First-principles data

| compound | space group | system | lab value | functional | remark | E_vac − EF [eV] |
|---|---|---|---|---|---|---|
| hexagonal Mn3Ga | P63/mmc | (0001) surface, 4.2 Å film | - | PBE | doubtful | 4.81 |
| Hf2Si (dihafnium silicide) | - | thin film exposing the (101) face, around 10 Å in thickness | - | r²SCAN | - | 3.40 |
| HfC (hafnium carbide) | - | thin film exposing the (110) face, about 10 Å thick, with boron in place of the outermost carbon | - | LDA | - | 4.37 |
| TiTa2N3 | I4/mmm | (001) surface, 19.5 Å film | - | r²SCAN | - | 2.79 |
| (10-10) trigonal AuCuSn2 surface | P-3m1, #164 | 3.7 Å slab | - | PBEsol | - | 4.40 |
| (11-20) alpha-hafnium surface | - | 9.6 Å slab | Hf (P63/mmc): work function = 3.53 eV (thermionic) | PBEsol | - | 3.25 |
| (10-10) L11 NiCu surface | - | 5.0 Å slab | - | PW91 | doubtful | 4.64 |
| CoNiB | Ima2 | (010) surface, 9.8 Å film | - | r²SCAN | doubtful | 3.92 |